Sn2CuO3 (P4/nmm) by GGA-PBEsol -> electronic density of states near the Fermi level (within about 0.4 eV) 0.212 states/eV per atom
In2GaAlO4 (P-31m) by GGA-PBEsol -> electronic density of states near the Fermi level (within about 0.4 eV) 0.035 states/eV per atom, relative energy vs. P-3m1 ordering -3.002 meV/atom
orthorhombic Ni5Pd3CoFe3 (Pmm2) by DFT-LDA -> electronic density of states near the Fermi level (within about 0.4 eV) 0.937 states/eV per atom, spin polarisation in the vicinity of the Fermi level -61.20 %, largest single-site spin moment (m_max) 3.057 μB
C14 HfAl2 (P63/mmc), +1.6% biaxial strain in the (0001) plane, other dimensions held by GGA-PBE -> electronic density of states near the Fermi level (within about 0.4 eV) 0.387 states/eV per atom, E_strained − E_unstrained 7.808 meV/atom, direction-averaged in-plane stress σip (positive for tension) 4.448 GPa
Sr3ZnFe2O6 (P4/mmm) by GGA-PBEsol -> electronic density of states near the Fermi level (within about 0.4 eV) 0.383 states/eV per atom, spin polarisation in the vicinity of the Fermi level -66.90 %, largest single-site spin moment (m_max) 2.736 μB
tetragonal Ru3Sr2BaO9 (P4/mmm) by optB88-vdW -> electronic density of states near the Fermi level (within about 0.4 eV) 0.621 states/eV per atom, spin polarisation in the vicinity of the Fermi level -1.48 %, largest single-site spin moment (m_max) 1.233 μB
orthorhombic TiNiSi (Pnma), -1% biaxial strain in the (001) plane by r2SCAN meta-GGA -> electronic density of states near the Fermi level (within about 0.4 eV) 0.451 states/eV per atom
hexagonal AlTaTiC (P-6m2) by WC -> electronic density of states near the Fermi level (within about 0.4 eV) 0.353 states/eV per atom
Fe6SnPb2Si3 (P3m1) by r²SCAN+rVV10 -> electronic density of states near the Fermi level (within about 0.4 eV) 0.566 states/eV per atom, spin polarisation in the vicinity of the Fermi level -19.50 %, largest single-site spin moment (m_max) 2.146 μB
Ti3Ta2Nb2N7 (R3m), at 3 GPa by GGA-PBE -> electronic density of states near the Fermi level (within about 0.4 eV) 0.430 states/eV per atom
monoclinic ordered Co2Si0.75Ge0.25 (Pm) by GGA-PBE -> electronic density of states near the Fermi level (within about 0.4 eV) 0.984 states/eV per atom, spin polarisation in the vicinity of the Fermi level -13.30 %, largest single-site spin moment (m_max) 0.560 μB
Pb3Si4Ge7 (Cm), on the lattice of Sn3Si4Ge7 by GGA-PBE -> electronic density of states near the Fermi level (within about 0.4 eV) 0.109 states/eV per atom